Relaxed structures from a DFT study of these cases:
- a layer of atomic F on the Si-terminated TaSi2(10-12) surface; 4.9 F atoms/nm²
- subsurface interstitial F under the Si-terminated TaSi2(10-12) surface
- inward diffusion of F at the Si-terminated TaSi2(10-12) surface
- outward diffusion of F at the Si-terminated TaSi2(10-12) surface
- the transition state for diffusion of F into the Si-terminated TaSi2(10-12) surface

They can include metastable forms, forms that only their symmetry keeps from distorting, and reference structures, such as a clean host or a free molecule. Many lattices were held, and may come from another functional. Learned potentials proposed many of the starting structures, and made any amorphous part.

A slab (5 F, 52 Si and 24 Ta atoms), relaxed in rev-vdW-DF2 with the first 24 atoms held:
81
Lattice="9.6002 0 0 0 10.607 0 0 0 23.9" pbc="T T F"
Si 1.147 6.573 5.538
Si 5.947 6.573 5.538
Si 3.547 10.157 5.5
Si 8.347 10.157 5.5
Si 2.4 2.47 5.988
Si 7.2 2.47 5.988
Si 3.654 5.536 6.361
Si 8.454 5.536 6.361
Ta 1.2 9.047 6.38
Ta 6 9.047 6.38
Ta 0 1.433 6.81
Ta 4.8 1.433 6.81
Ta 1.2 4.425 7.24
Ta 6 4.425 7.24
Si 3.654 7.937 7.259
Si 8.454 7.937 7.259
Si 2.4 0.395 7.632
Si 7.2 0.395 7.632
Si 3.547 3.315 8.12
Si 8.347 3.315 8.12
Si 1.147 6.899 8.082
Si 5.947 6.899 8.082
Si 0 9.819 8.569
Si 4.8 9.819 8.569
Si 1.251 2.265 8.931
Si 6.045 2.262 8.938
Ta 3.573 5.787 8.989
Ta 8.381 5.789 9.001
Ta 2.394 8.78 9.406
Ta 7.189 8.765 9.423
Ta 3.606 1.167 9.833
Ta 8.391 1.156 9.83
Si 1.23 4.668 9.819
Si 6.02 4.67 9.828
Si 0.027 7.796 10.129
Si 4.791 7.742 10.222
Si 1.146 0.077 10.694
Si 5.95 0.07 10.718
Si 3.526 3.641 10.682
Si 8.317 3.627 10.672
Si 7.081 6.551 11.127
Si 2.341 6.572 11.161
Si 3.666 9.641 11.527
Ta 1.174 2.556 11.565
Ta 5.988 2.564 11.596
Si 8.419 9.684 11.589
Ta 0 5.421 11.966
Ta 4.752 5.528 11.986
Si 3.645 1.432 12.421
Si 8.448 1.45 12.414
Ta 5.952 8.509 12.449
Ta 1.228 8.604 12.399
F 9.129 7.364 12.684
Si 2.396 4.484 12.803
Si 7.169 4.561 12.822
Si 1.098 0.424 13.28
Si 5.926 0.355 13.303
Si 3.474 7.397 13.291
Si 9.57 3.255 13.833
Si 4.779 3.255 13.866
Si 7.783 7.535 13.952
Ta 3.497 9.855 14.086
Ta 8.322 10.019 14.206
Si 5.878 6.242 14.284
Si 1.264 6.284 14.342
Ta 7.197 2.232 14.472
Ta 2.388 2.26 14.478
Ta 8.423 5.238 14.992
Ta 3.614 5.263 14.958
Si 1.182 9.209 15.089
Si 5.893 9.137 15.152
Si 0.125 1.223 15.421
Si 4.765 1.17 15.397
Si 1.337 4.258 15.681
Si 6.156 4.251 15.711
Si 9.228 7.629 15.85
Si 3.86 7.776 15.828
F 4.879 4.522 16.834
F 0.092 4.431 16.854
F 4.914 1.242 17.034
F 3.714 8.161 17.417

A slab (5 F, 52 Si and 24 Ta atoms), relaxed in rev-vdW-DF2 with the first 24 atoms held:
81
Lattice="9.6002 0 0 0 10.607 0 0 0 23.9" pbc="T T F"
Si 1.147 6.573 5.538
Si 5.947 6.573 5.538
Si 3.547 10.157 5.5
Si 8.347 10.157 5.5
Si 2.4 2.47 5.988
Si 7.2 2.47 5.988
Si 3.654 5.536 6.361
Si 8.454 5.536 6.361
Ta 1.2 9.047 6.38
Ta 6 9.047 6.38
Ta 0 1.433 6.81
Ta 4.8 1.433 6.81
Ta 1.2 4.425 7.24
Ta 6 4.425 7.24
Si 3.654 7.937 7.259
Si 8.454 7.937 7.259
Si 2.4 0.395 7.632
Si 7.2 0.395 7.632
Si 3.547 3.315 8.12
Si 8.347 3.315 8.12
Si 1.147 6.899 8.082
Si 5.947 6.899 8.082
Si 0 9.819 8.569
Si 4.8 9.819 8.569
Si 6.056 2.228 8.938
Si 1.25 2.268 8.937
Ta 3.591 5.783 8.984
Ta 8.403 5.775 8.99
Ta 2.378 8.784 9.402
Ta 7.188 8.788 9.402
Ta 3.602 1.171 9.832
Ta 8.399 1.167 9.833
Si 6.008 4.574 9.799
Si 1.253 4.675 9.835
Si 4.752 7.789 10.196
Si 9.585 7.756 10.229
Si 1.141 0.082 10.712
Si 5.953 0.077 10.729
Si 3.553 3.654 10.7
Si 8.359 3.669 10.698
Si 6.946 6.524 10.88
Si 2.393 6.573 11.156
Si 3.646 9.665 11.523
Ta 1.229 2.572 11.586
Ta 6.034 2.568 11.622
Si 8.466 9.68 11.579
Ta 0.076 5.529 12.024
Ta 4.817 5.564 11.994
Si 3.677 1.447 12.422
Si 8.511 1.451 12.419
Ta 1.251 8.555 12.369
Ta 5.926 8.573 12.393
F 7.663 7.314 12.519
Si 2.424 4.525 12.827
Si 7.231 4.559 12.842
Si 3.556 7.415 13.245
Si 1.182 0.363 13.362
Si 6.009 0.352 13.405
Si 0.037 3.287 13.839
Si 9.043 7.491 13.814
Si 4.831 3.271 13.882
Ta 3.603 9.842 14.081
Ta 8.423 9.945 14.208
Si 1.391 6.324 14.411
Si 5.99 6.376 14.393
Ta 2.433 2.274 14.497
Ta 7.271 2.292 14.463
Ta 3.678 5.292 14.959
Ta 8.483 5.276 15.006
Si 5.9 8.871 15.004
Si 1.233 8.942 15.076
Si 4.758 1.198 15.381
Si 0.076 1.287 15.386
Si 1.411 4.259 15.727
Si 6.184 4.299 15.699
Si 7.82 7.714 15.828
Si 3.49 7.776 15.85
F 0.12 4.531 16.853
F 4.928 4.5 16.856
F 5.2 1.15 16.962
F 3.599 8.216 17.426

A slab (5 F, 52 Si and 24 Ta atoms), relaxed in rev-vdW-DF2 with the first 24 atoms held:
81
Lattice="9.6002 0 0 0 10.607 0 0 0 23.9" pbc="T T F"
Si 1.147 6.573 5.538
Si 5.947 6.573 5.538
Si 3.547 10.157 5.5
Si 8.347 10.157 5.5
Si 2.4 2.47 5.988
Si 7.2 2.47 5.988
Si 3.654 5.536 6.361
Si 8.454 5.536 6.361
Ta 1.2 9.047 6.38
Ta 6 9.047 6.38
Ta 0 1.433 6.81
Ta 4.8 1.433 6.81
Ta 1.2 4.425 7.24
Ta 6 4.425 7.24
Si 3.654 7.937 7.259
Si 8.454 7.937 7.259
Si 2.4 0.395 7.632
Si 7.2 0.395 7.632
Si 3.547 3.315 8.12
Si 8.347 3.315 8.12
Si 1.147 6.899 8.082
Si 5.947 6.899 8.082
Si 0 9.819 8.569
Si 4.8 9.819 8.569
Si 1.253 2.28 8.935
Si 6.068 2.324 8.919
Ta 3.594 5.796 8.989
Ta 8.384 5.796 8.997
Ta 2.407 8.774 9.42
Ta 7.199 8.76 9.424
Ta 3.613 1.174 9.847
Ta 8.426 1.181 9.816
Si 1.249 4.687 9.834
Si 6.059 4.685 9.844
Si 9.598 7.762 10.215
Si 4.826 7.789 10.266
Si 6.019 0.171 10.381
Si 1.137 0.057 10.727
Si 3.549 3.661 10.687
Si 8.345 3.659 10.684
Si 2.393 6.58 11.168
Si 7.166 6.625 11.186
Ta 1.212 2.54 11.577
Ta 6.023 2.579 11.598
Si 3.61 9.622 11.608
Si 8.465 9.641 11.578
Ta 4.805 5.554 11.985
Ta 9.586 5.569 11.984
F 6.009 0.356 12.148
Si 3.579 1.438 12.416
Si 8.482 1.437 12.442
Ta 1.196 8.513 12.394
Ta 5.922 8.527 12.59
Si 2.393 4.522 12.802
Si 7.226 4.499 12.799
Si 3.507 7.38 13.309
Si 8.358 7.453 13.28
Si 1.185 0.332 13.369
Si 9.598 3.263 13.82
Si 4.851 3.224 13.862
Si 6.069 6.304 14.177
Ta 3.565 9.82 14.181
Ta 8.483 9.884 14.193
Si 1.2 6.401 14.275
Ta 2.4 2.294 14.483
Ta 7.264 2.218 14.552
Si 6.07 10.488 14.597
Ta 3.664 5.29 14.922
Ta 8.459 5.286 14.94
Si 1.144 8.773 15.025
Si 0.13 1.3 15.374
Si 5.46 8.236 15.453
Si 4.58 1.358 15.581
Si 1.361 4.364 15.626
Si 6.199 4.29 15.662
Si 8.066 7.722 15.694
Si 3.106 7.653 16.018
F 0.119 4.571 16.807
F 4.899 4.591 16.769
F 4.797 1.453 17.203
F 2.96 8.033 17.607

A slab (5 F, 52 Si and 24 Ta atoms), relaxed in rev-vdW-DF2 with the first 24 atoms held:
81
Lattice="9.6002 0 0 0 10.607 0 0 0 23.9" pbc="T T F"
Si 1.147 6.573 5.538
Si 5.947 6.573 5.538
Si 3.547 10.157 5.5
Si 8.347 10.157 5.5
Si 2.4 2.47 5.988
Si 7.2 2.47 5.988
Si 3.654 5.536 6.361
Si 8.454 5.536 6.361
Ta 1.2 9.047 6.38
Ta 6 9.047 6.38
Ta 0 1.433 6.81
Ta 4.8 1.433 6.81
Ta 1.2 4.425 7.24
Ta 6 4.425 7.24
Si 3.654 7.937 7.259
Si 8.454 7.937 7.259
Si 2.4 0.395 7.632
Si 7.2 0.395 7.632
Si 3.547 3.315 8.12
Si 8.347 3.315 8.12
Si 1.147 6.899 8.082
Si 5.947 6.899 8.082
Si 0 9.819 8.569
Si 4.8 9.819 8.569
Si 1.253 2.265 8.929
Si 6.043 2.258 8.944
Ta 3.595 5.779 8.988
Ta 8.392 5.782 8.99
Ta 2.379 8.782 9.405
Ta 7.189 8.77 9.403
Ta 3.6 1.164 9.838
Ta 8.39 1.162 9.824
Si 1.236 4.671 9.829
Si 6.041 4.656 9.824
Si 4.79 7.752 10.202
Si 9.586 7.766 10.207
Si 1.135 0.077 10.691
Si 5.948 0.058 10.719
Si 3.551 3.645 10.698
Si 8.336 3.644 10.694
Si 2.391 6.589 11.124
Si 7.161 6.566 11.134
Si 3.637 9.634 11.529
Si 8.447 9.638 11.548
Ta 1.204 2.547 11.57
Ta 6.009 2.54 11.595
Ta 4.808 5.553 11.972
Ta 9.574 5.577 11.984
Si 3.666 1.416 12.429
Si 8.466 1.432 12.401
Ta 5.945 8.497 12.412
Ta 1.188 8.556 12.361
Si 2.443 4.448 12.822
Si 7.169 4.541 12.817
Si 3.587 7.403 13.238
Si 1.137 0.392 13.262
Si 8.2 7.42 13.268
Si 5.97 0.295 13.399
F 1.074 6.712 13.595
Si 9.575 3.336 13.774
Si 4.79 3.266 13.859
Ta 3.518 9.835 14.098
Ta 8.395 9.884 14.146
Si 6.005 6.434 14.323
Ta 7.225 2.26 14.444
Ta 2.389 2.253 14.475
Ta 3.643 5.293 14.959
Ta 8.4 5.302 14.983
Si 6.004 8.881 15.052
Si 1.189 9.211 15.114
Si 0.043 1.292 15.347
Si 4.737 1.202 15.358
Si 1.352 6.637 15.403
Si 1.271 4.256 15.635
Si 6.155 4.316 15.645
Si 8.492 7.757 15.715
Si 3.884 7.8 15.822
F 4.925 4.553 16.829
F 0.091 4.248 16.886
F 5.105 1.194 16.959
F 3.822 8.081 17.436

A slab (5 F, 52 Si and 24 Ta atoms), relaxed in rev-vdW-DF2 with the first 24 atoms held:
81
Lattice="9.6002 0 0 0 10.607 0 0 0 23.9" pbc="T T F"
Si 1.147 6.573 5.538
Si 5.947 6.573 5.538
Si 3.547 10.157 5.5
Si 8.347 10.157 5.5
Si 2.4 2.47 5.988
Si 7.2 2.47 5.988
Si 3.654 5.536 6.361
Si 8.454 5.536 6.361
Ta 1.2 9.047 6.38
Ta 6 9.047 6.38
Ta 0 1.433 6.81
Ta 4.8 1.433 6.81
Ta 1.2 4.425 7.24
Ta 6 4.425 7.24
Si 3.654 7.937 7.259
Si 8.454 7.937 7.259
Si 2.4 0.395 7.632
Si 7.2 0.395 7.632
Si 3.547 3.315 8.12
Si 8.347 3.315 8.12
Si 1.147 6.899 8.082
Si 5.947 6.899 8.082
Si 0 9.819 8.569
Si 4.8 9.819 8.569
Si 1.249 2.259 8.932
Si 6.048 2.262 8.939
Ta 3.595 5.782 8.992
Ta 8.389 5.781 8.994
Ta 2.388 8.77 9.397
Ta 7.182 8.775 9.411
Ta 3.598 1.167 9.831
Ta 8.393 1.161 9.827
Si 1.241 4.661 9.824
Si 6.037 4.662 9.829
Si 4.787 7.766 10.208
Si 9.59 7.76 10.198
Si 1.14 0.057 10.708
Si 5.946 0.072 10.702
Si 3.546 3.648 10.702
Si 8.352 3.645 10.698
Si 2.363 6.57 11.139
Si 7.175 6.587 11.14
Si 3.647 9.639 11.527
Si 8.439 9.65 11.543
Ta 1.214 2.535 11.56
Ta 6.013 2.546 11.595
Ta 0.005 5.558 11.976
Ta 4.79 5.561 11.984
Si 3.657 1.427 12.42
Si 8.499 1.432 12.404
Ta 1.169 8.513 12.391
Ta 5.966 8.548 12.393
Si 2.373 4.518 12.803
Si 7.238 4.455 12.834
Si 3.431 7.408 13.216
Si 8.416 7.46 13.205
Si 1.172 0.331 13.345
Si 5.974 0.388 13.281
F 5.918 6.711 13.702
Si 0.01 3.258 13.811
Si 4.817 3.323 13.88
Ta 3.594 9.846 14.083
Ta 8.357 9.884 14.153
Si 1.189 6.438 14.301
Ta 7.262 2.239 14.458
Ta 2.412 2.263 14.485
Ta 3.593 5.348 14.914
Ta 8.47 5.262 14.973
Si 1.143 8.883 15.018
Si 5.953 9.224 15.122
Si 4.754 1.19 15.371
Si 0.083 1.263 15.358
Si 6.016 6.633 15.532
Si 1.364 4.34 15.614
Si 8.367 7.717 15.637
Si 6.143 4.237 15.729
Si 3.253 7.795 15.846
F 0.121 4.548 16.812
F 5.185 1.203 16.958
F 5.393 4.068 17.194
F 3.43 8.195 17.424

A slab (5 F, 52 Si and 24 Ta atoms), relaxed in rev-vdW-DF2 with the first 24 atoms held:
81
Lattice="9.6002 0 0 0 10.607 0 0 0 23.9" pbc="T T F"
Si 1.147 6.573 5.538
Si 5.947 6.573 5.538
Si 3.547 10.157 5.5
Si 8.347 10.157 5.5
Si 2.4 2.47 5.988
Si 7.2 2.47 5.988
Si 3.654 5.536 6.361
Si 8.454 5.536 6.361
Ta 1.2 9.047 6.38
Ta 6 9.047 6.38
Ta 0 1.433 6.81
Ta 4.8 1.433 6.81
Ta 1.2 4.425 7.24
Ta 6 4.425 7.24
Si 3.654 7.937 7.259
Si 8.454 7.937 7.259
Si 2.4 0.395 7.632
Si 7.2 0.395 7.632
Si 3.547 3.315 8.12
Si 8.347 3.315 8.12
Si 1.147 6.899 8.082
Si 5.947 6.899 8.082
Si 0 9.819 8.569
Si 4.8 9.819 8.569
Si 1.248 2.264 8.932
Si 6.047 2.263 8.943
Ta 3.591 5.788 8.984
Ta 8.382 5.786 8.982
Ta 2.39 8.773 9.404
Ta 7.19 8.771 9.41
Ta 3.595 1.16 9.836
Ta 8.393 1.161 9.821
Si 1.245 4.673 9.829
Si 6.046 4.664 9.825
Si 4.801 7.754 10.233
Si 9.588 7.752 10.199
Si 1.132 0.06 10.713
Si 5.947 0.06 10.722
Si 3.544 3.648 10.69
Si 8.345 3.652 10.683
Si 2.39 6.585 11.158
Si 7.172 6.588 11.152
Si 3.641 9.632 11.541
Si 8.455 9.642 11.542
Ta 1.209 2.544 11.562
Ta 6.01 2.553 11.593
Ta 4.796 5.547 11.966
Ta 9.592 5.567 11.969
Si 3.655 1.421 12.419
Si 8.479 1.444 12.397
Ta 1.167 8.513 12.38
Ta 5.97 8.514 12.475
Si 2.389 4.514 12.792
Si 7.188 4.54 12.802
Si 3.547 7.423 13.241
Si 1.163 0.338 13.333
Si 5.971 0.37 13.292
Si 8.323 7.429 13.262
Si 9.598 3.278 13.802
Si 4.794 3.272 13.856
Ta 3.57 9.859 14.095
Ta 8.362 9.886 14.127
Si 6.021 6.399 14.225
Si 1.218 6.43 14.257
Ta 7.235 2.259 14.447
Ta 2.395 2.265 14.472
Ta 3.642 5.323 14.895
Ta 8.463 5.297 14.924
Si 1.197 8.839 14.997
Si 5.926 9.154 15.171
Si 0.064 1.244 15.326
Si 4.785 1.163 15.373
Si 6.17 4.35 15.613
Si 1.36 4.351 15.599
Si 8.671 7.749 15.654
Si 3.356 7.772 15.836
F 6.004 8.556 16.715
F 0.098 4.542 16.769
F 4.912 4.604 16.761
F 5.086 1.308 16.983
F 3.327 8.17 17.42

A slab (5 F, 52 Si and 24 Ta atoms), relaxed in rev-vdW-DF2 with the first 24 atoms held:
81
Lattice="9.6002 0 0 0 10.607 0 0 0 23.9" pbc="T T F"
Si 1.147 6.573 5.538
Si 5.947 6.573 5.538
Si 3.547 10.157 5.5
Si 8.347 10.157 5.5
Si 2.4 2.47 5.988
Si 7.2 2.47 5.988
Si 3.654 5.536 6.361
Si 8.454 5.536 6.361
Ta 1.2 9.047 6.38
Ta 6 9.047 6.38
Ta 0 1.433 6.81
Ta 4.8 1.433 6.81
Ta 1.2 4.425 7.24
Ta 6 4.425 7.24
Si 3.654 7.937 7.259
Si 8.454 7.937 7.259
Si 2.4 0.395 7.632
Si 7.2 0.395 7.632
Si 3.547 3.315 8.12
Si 8.347 3.315 8.12
Si 1.147 6.899 8.082
Si 5.947 6.899 8.082
Si 0 9.819 8.569
Si 4.8 9.819 8.569
Si 6.049 2.248 8.925
Si 1.257 2.264 8.925
Ta 3.58 5.79 8.977
Ta 8.383 5.79 8.983
Ta 2.392 8.779 9.405
Ta 7.192 8.768 9.404
Ta 8.397 1.15 9.813
Ta 3.597 1.169 9.832
Si 1.229 4.676 9.82
Si 6.042 4.655 9.833
Si 4.792 7.762 10.206
Si 9.587 7.763 10.209
Si 1.121 0.047 10.723
Si 8.346 3.632 10.685
Si 3.532 3.66 10.687
Si 5.957 0.053 10.772
Si 2.379 6.585 11.152
Si 7.17 6.581 11.154
Ta 1.185 2.54 11.538
Ta 6.01 2.565 11.528
Si 8.39 9.621 11.601
Si 3.666 9.654 11.58
Ta 4.792 5.554 11.998
Ta 9.585 5.559 11.973
Si 8.359 1.353 12.394
Si 3.545 1.465 12.386
Ta 1.179 8.527 12.4
Ta 5.961 8.489 12.406
Si 2.353 4.535 12.769
Si 7.198 4.517 12.776
Si 3.511 7.425 13.242
Si 1.145 0.333 13.331
Si 8.339 7.431 13.252
Si 4.79 3.307 13.742
Si 9.557 3.243 13.772
F 5.456 0.648 14.012
Ta 3.62 9.84 14.148
Ta 8.398 9.878 14.236
Si 6.054 6.324 14.314
Si 1.198 6.428 14.304
Ta 7.24 2.229 14.438
Ta 2.347 2.307 14.467
Ta 8.434 5.247 14.927
Ta 3.625 5.285 14.869
Si 5.969 8.659 15.016
Si 1.185 8.82 15.034
Si 0.091 1.3 15.344
Si 6.147 4.209 15.63
Si 1.32 4.363 15.602
Si 8.45 7.671 15.695
Si 5.97 0.346 15.786
Si 3.606 7.736 15.824
Si 3.601 0.986 16.226
F 4.854 4.478 16.737
F 0.084 4.521 16.794
F 3.615 8.123 17.42
F 3.328 0.656 17.794

A slab (5 F, 52 Si and 24 Ta atoms), relaxed in rev-vdW-DF2 with the first 24 atoms held:
81
Lattice="9.6002 0 0 0 10.607 0 0 0 23.9" pbc="T T F"
Si 1.147 6.573 5.538
Si 5.947 6.573 5.538
Si 3.547 10.157 5.5
Si 8.347 10.157 5.5
Si 2.4 2.47 5.988
Si 7.2 2.47 5.988
Si 3.654 5.536 6.361
Si 8.454 5.536 6.361
Ta 1.2 9.047 6.38
Ta 6 9.047 6.38
Ta 0 1.433 6.81
Ta 4.8 1.433 6.81
Ta 1.2 4.425 7.24
Ta 6 4.425 7.24
Si 3.654 7.937 7.259
Si 8.454 7.937 7.259
Si 2.4 0.395 7.632
Si 7.2 0.395 7.632
Si 3.547 3.315 8.12
Si 8.347 3.315 8.12
Si 1.147 6.899 8.082
Si 5.947 6.899 8.082
Si 0 9.819 8.569
Si 4.8 9.819 8.569
Si 6.041 2.245 8.944
Si 1.25 2.265 8.932
Ta 3.588 5.781 8.978
Ta 8.388 5.791 8.976
Ta 2.387 8.781 9.398
Ta 7.188 8.775 9.392
Ta 3.584 1.159 9.845
Ta 8.408 1.163 9.807
Si 1.249 4.668 9.825
Si 6.046 4.658 9.83
Si 4.779 7.755 10.196
Si 9.588 7.771 10.219
Si 1.132 0.049 10.697
Si 3.553 3.635 10.707
Si 8.359 3.646 10.687
Si 5.935 0.069 10.771
Si 2.371 6.594 11.142
Si 7.174 6.596 11.134
Ta 1.228 2.52 11.576
Ta 6.035 2.562 11.571
Si 3.666 9.638 11.581
Si 8.38 9.648 11.558
Ta 9.587 5.576 11.949
Ta 4.791 5.564 11.977
Si 8.355 1.393 12.375
Ta 1.163 8.53 12.44
Ta 5.965 8.512 12.363
Si 3.762 1.338 12.476
Si 2.371 4.532 12.759
Si 7.19 4.565 12.778
Si 3.495 7.409 13.242
Si 1.059 0.367 13.255
Si 8.345 7.444 13.263
Si 4.82 3.192 13.836
Si 0.007 3.318 13.782
Ta 8.217 9.919 14.123
Ta 3.436 9.836 14.17
Si 1.212 6.41 14.264
Si 6.014 6.381 14.264
Ta 2.364 2.258 14.421
Ta 7.278 2.353 14.414
Ta 3.643 5.278 14.866
Ta 8.445 5.314 14.915
Si 5.895 8.822 14.912
Si 5.533 0.625 15.087
Si 1.032 8.872 15.085
Si 9.554 1.264 15.279
Si 1.365 4.349 15.585
Si 6.158 4.314 15.613
Si 8.477 7.764 15.706
Si 3.788 7.714 15.821
Si 1.993 0.301 16.124
F 5.402 0.775 16.738
F 4.872 4.539 16.739
F 0.113 4.55 16.756
F 3.818 8.036 17.427
F 2.152 0.164 17.729

A slab (5 F, 52 Si and 24 Ta atoms), relaxed in rev-vdW-DF2 with the first 24 atoms held:
81
Lattice="9.6002 0 0 0 10.607 0 0 0 23.9" pbc="T T F"
Si 1.147 6.573 5.538
Si 5.947 6.573 5.538
Si 3.547 10.157 5.5
Si 8.347 10.157 5.5
Si 2.4 2.47 5.988
Si 7.2 2.47 5.988
Si 3.654 5.536 6.361
Si 8.454 5.536 6.361
Ta 1.2 9.047 6.38
Ta 6 9.047 6.38
Ta 0 1.433 6.81
Ta 4.8 1.433 6.81
Ta 1.2 4.425 7.24
Ta 6 4.425 7.24
Si 3.654 7.937 7.259
Si 8.454 7.937 7.259
Si 2.4 0.395 7.632
Si 7.2 0.395 7.632
Si 3.547 3.315 8.12
Si 8.347 3.315 8.12
Si 1.147 6.899 8.082
Si 5.947 6.899 8.082
Si 0 9.819 8.569
Si 4.8 9.819 8.569
Si 1.263 2.263 8.924
Si 6.057 2.263 8.925
Ta 3.588 5.794 8.983
Ta 8.377 5.796 8.988
Ta 2.389 8.779 9.405
Ta 7.201 8.761 9.403
Ta 3.597 1.17 9.835
Ta 8.396 1.154 9.827
Si 1.234 4.677 9.822
Si 6.05 4.654 9.832
Si 4.805 7.759 10.233
Si 9.585 7.765 10.211
Si 5.964 0.06 10.64
Si 1.106 0.054 10.729
Si 8.348 3.634 10.681
Si 3.544 3.662 10.678
Si 2.376 6.581 11.154
Si 7.17 6.605 11.173
Ta 1.186 2.543 11.548
Ta 6.004 2.557 11.541
Si 3.58 9.619 11.563
Si 8.403 9.653 11.606
Ta 4.796 5.558 11.976
Ta 9.584 5.56 11.975
Si 3.552 1.518 12.36
Ta 1.172 8.514 12.398
Si 8.356 1.412 12.452
Ta 5.925 8.55 12.47
Si 2.386 4.523 12.772
Si 7.216 4.508 12.765
F 5.466 0.105 13.325
Si 3.494 7.402 13.266
Si 8.351 7.452 13.265
Si 1.181 0.329 13.356
Si 4.876 3.223 13.83
Si 0.016 3.27 13.779
Ta 3.595 9.816 14.147
Si 6.075 6.283 14.189
Ta 8.475 9.886 14.243
Si 1.211 6.419 14.277
Ta 2.416 2.307 14.457
Ta 7.322 2.333 14.597
Ta 3.656 5.286 14.868
Ta 8.468 5.272 14.916
Si 6.184 0.124 15.034
Si 1.173 8.8 15.03
Si 5.771 8.422 15.222
Si 0.173 1.319 15.364
Si 1.371 4.365 15.595
Si 6.179 4.33 15.691
Si 8.274 7.687 15.711
Si 4.424 1.468 15.787
Si 3.406 7.716 15.89
F 0.132 4.572 16.777
F 4.873 4.622 16.778
F 4.645 1.514 17.405
F 3.301 8.143 17.474

A slab (5 F, 52 Si and 24 Ta atoms), relaxed in rev-vdW-DF2 with the first 24 atoms held:
81
Lattice="9.6002 0 0 0 10.607 0 0 0 23.9" pbc="T T F"
Si 1.147 6.573 5.538
Si 5.947 6.573 5.538
Si 3.547 10.157 5.5
Si 8.347 10.157 5.5
Si 2.4 2.47 5.988
Si 7.2 2.47 5.988
Si 3.654 5.536 6.361
Si 8.454 5.536 6.361
Ta 1.2 9.047 6.38
Ta 6 9.047 6.38
Ta 0 1.433 6.81
Ta 4.8 1.433 6.81
Ta 1.2 4.425 7.24
Ta 6 4.425 7.24
Si 3.654 7.937 7.259
Si 8.454 7.937 7.259
Si 2.4 0.395 7.632
Si 7.2 0.395 7.632
Si 3.547 3.315 8.12
Si 8.347 3.315 8.12
Si 1.147 6.899 8.082
Si 5.947 6.899 8.082
Si 0 9.819 8.569
Si 4.8 9.819 8.569
Si 1.251 2.27 8.934
Si 6.046 2.261 8.954
Ta 3.591 5.785 8.98
Ta 8.379 5.789 8.978
Ta 2.39 8.769 9.396
Ta 7.183 8.77 9.4
Ta 3.602 1.17 9.827
Ta 8.404 1.169 9.815
Si 1.249 4.676 9.826
Si 6.044 4.665 9.837
Si 4.796 7.746 10.245
Si 9.587 7.758 10.211
Si 1.147 0.064 10.682
Si 3.545 3.654 10.692
Si 8.344 3.658 10.679
Si 5.947 0.051 10.753
Si 2.383 6.601 11.135
Si 7.175 6.591 11.156
Si 3.664 9.642 11.506
Si 8.449 9.654 11.509
Ta 1.212 2.547 11.572
Ta 6.019 2.538 11.629
Ta 4.79 5.552 11.989
Ta 9.587 5.569 11.963
Si 3.665 1.411 12.424
Si 8.456 1.435 12.39
Ta 1.175 8.541 12.412
Ta 5.984 8.527 12.455
Si 2.374 4.55 12.78
Si 7.211 4.528 12.789
Si 1.101 0.386 13.243
Si 3.453 7.396 13.265
Si 8.325 7.433 13.282
Si 5.958 0.256 13.507
Si 9.589 3.318 13.798
Si 4.79 3.268 13.874
Ta 3.484 9.877 14.035
Ta 8.402 9.893 14.058
Si 6.081 6.362 14.189
Si 1.223 6.442 14.265
Ta 7.238 2.268 14.438
Ta 2.382 2.301 14.451
Ta 3.703 5.315 14.862
Ta 8.468 5.316 14.91
Si 1.105 8.824 15.061
Si 9.589 1.24 15.299
Si 4.859 8.134 15.267
Si 4.695 1.201 15.364
Si 6.197 4.346 15.623
Si 1.4 4.405 15.585
Si 8.576 7.806 15.695
Si 2.121 0.255 16.059
F 4.897 4.683 16.74
F 0.164 4.577 16.772
F 5.447 8.197 16.799
F 5.088 1.213 16.954
F 2.305 0.045 17.654

A slab (5 F, 52 Si and 24 Ta atoms), relaxed in rev-vdW-DF2 with the first 24 atoms held:
81
Lattice="9.6002 0 0 0 10.607 0 0 0 23.9" pbc="T T F"
Si 1.147 6.573 5.538
Si 5.947 6.573 5.538
Si 3.547 10.157 5.5
Si 8.347 10.157 5.5
Si 2.4 2.47 5.988
Si 7.2 2.47 5.988
Si 3.654 5.536 6.361
Si 8.454 5.536 6.361
Ta 1.2 9.047 6.38
Ta 6 9.047 6.38
Ta 0 1.433 6.81
Ta 4.8 1.433 6.81
Ta 1.2 4.425 7.24
Ta 6 4.425 7.24
Si 3.654 7.937 7.259
Si 8.454 7.937 7.259
Si 2.4 0.395 7.632
Si 7.2 0.395 7.632
Si 3.547 3.315 8.12
Si 8.347 3.315 8.12
Si 1.147 6.899 8.082
Si 5.947 6.899 8.082
Si 0 9.819 8.569
Si 4.8 9.819 8.569
Si 1.263 2.264 8.924
Si 6.056 2.263 8.927
Ta 3.588 5.793 8.982
Ta 8.378 5.795 8.987
Ta 2.389 8.78 9.405
Ta 7.202 8.76 9.402
Ta 3.597 1.17 9.836
Ta 8.395 1.153 9.829
Si 1.234 4.677 9.822
Si 6.049 4.655 9.832
Si 4.803 7.759 10.229
Si 9.586 7.764 10.212
Si 5.962 0.058 10.639
Si 1.106 0.054 10.729
Si 8.348 3.634 10.682
Si 3.547 3.662 10.679
Si 2.377 6.581 11.154
Si 7.173 6.604 11.171
Ta 1.186 2.544 11.546
Ta 6.005 2.557 11.545
Si 3.579 9.619 11.565
Si 8.402 9.654 11.608
Ta 4.798 5.559 11.979
Ta 9.586 5.561 11.974
Si 3.55 1.522 12.361
Ta 1.172 8.514 12.4
Si 8.359 1.416 12.452
Ta 5.929 8.547 12.457
Si 2.387 4.523 12.771
Si 7.216 4.512 12.767
F 5.461 0.121 13.318
Si 3.497 7.403 13.266
Si 8.35 7.45 13.265
Si 1.18 0.328 13.358
Si 4.876 3.213 13.842
Si 0.019 3.277 13.776
Si 6.075 6.283 14.2
Ta 3.602 9.815 14.154
Ta 8.463 9.889 14.245
Si 1.216 6.42 14.276
Ta 2.412 2.308 14.457
Ta 7.333 2.345 14.598
Ta 3.656 5.282 14.864
Ta 8.471 5.275 14.918
Si 6.167 0.162 15.021
Si 1.174 8.808 15.034
Si 5.842 8.454 15.191
Si 0.17 1.324 15.361
Si 1.372 4.365 15.596
Si 6.179 4.331 15.696
Si 8.34 7.692 15.715
Si 4.375 1.445 15.81
Si 3.47 7.717 15.879
F 0.137 4.576 16.78
F 4.873 4.612 16.784
F 4.628 1.477 17.422
F 3.376 8.14 17.464
